Calculated properties

When calcite-type GaBO₃ (R3̄c, #167) is calculated with MGGAC, the calculated Eg is 5.44 eV.